SrCaRu₂O₆ [I-42m], at 4 GPa / GGA-PBEsol / DOS within ~0.2 eV of EF: 0.615 states/eV per atom / DOS spin polarization near EF: -18.52 % / max. atomic spin moment ms: 0.791 Bohr magnetons
BiFeO₃ [R3c], +1% biaxial strain in the (0001) plane / WC (remark: not the ground state) / DOS within ~0.2 eV of EF: 0.612 states/eV per atom / DOS spin polarization near EF: -62.93 % / max. atomic spin moment ms: 2.794 Bohr magnetons [measured: unstrained BiFeO3 (perovskite, R3c): ordered moment 3.7 μB (for Fe, neutron diffraction)]
Cd₂HfZrO₆ [P4/mmm] / optB88-vdW (remark: doubtful) / DOS within ~0.2 eV of EF: 0.085 states/eV per atom
LaNbC2 [P4/mmm] / DFT-LDA / DOS within ~0.2 eV of EF: 0.228 states/eV per atom / mean carrier speed at the Fermi energy: 4.444 10⁵ m/s
PtOTe [P3m1] / r²SCAN+rVV10 / DOS within ~0.2 eV of EF: 0.077 states/eV per atom
TiNbAl2 [Fm-3m] / optB88-vdW / DOS within ~0.2 eV of EF: 1.036 states/eV per atom / mean carrier speed at the Fermi energy: 3.227 10⁵ m/s
Zr₆NiZn [Pm-3], -1.6% uniaxial strain along [111] / GGA-PBEsol / DOS within ~0.2 eV of EF: 1.256 states/eV per atom / elastic strain energy: -0.034 meV/atom / uniaxial stress (tension positive): -0.014 GPa
rock-salt ZrN [Fm-3m], +2.4% biaxial strain in the (001) plane, other dimensions held / PBEsol+SOC / DOS within ~0.2 eV of EF: 0.353 states/eV per atom / mean carrier speed at the Fermi energy: 9.581 10⁵ m/s
RuCuAl4 [P4/mmm], +1% biaxial strain in the (001) plane / r²SCAN / DOS within ~0.2 eV of EF: 0.320 states/eV per atom / elastic strain energy: 2.189 meV/atom / mean biaxial stress (tension positive): 2.069 GPa
NiGe [Pm-3m] / r²SCAN / DOS within ~0.2 eV of EF: 0.449 states/eV per atom / mean carrier speed at the Fermi energy: 7.068 10⁵ m/s
AgHgClBr [P3m1] / GGA-PBEsol / DOS within ~0.2 eV of EF: 0.878 states/eV per atom / mean carrier speed at the Fermi energy: 1.575 10⁵ m/s
HfNbO₄ [P-4m2], at 20 GPa / GGA-PBEsol / DOS within ~0.2 eV of EF: 0.656 states/eV per atom
HfTa₃NbC₅ [Imm2], +1.5% biaxial strain in the (001) plane / rSCAN / DOS within ~0.2 eV of EF: 0.278 states/eV per atom
ordered ReS₀.₅Te₁.₅ [P3m1] / DFT-LDA / DOS within ~0.2 eV of EF: 1.015 states/eV per atom
Au₂AgSn [P-6m2], +1% biaxial strain in the (0001) plane / LAK / DOS within ~0.2 eV of EF: 0.476 states/eV per atom
TiPS3 [R-3], -2% biaxial strain in the (0001) plane / PBE+D3(BJ) / DOS within ~0.2 eV of EF: 0.471 states/eV per atom / DOS spin polarization near EF: 6.89 % / max. atomic spin moment ms: 0.489 Bohr magnetons / elastic strain energy: 7.255 meV/atom / mean biaxial stress (tension positive): -3.128 GPa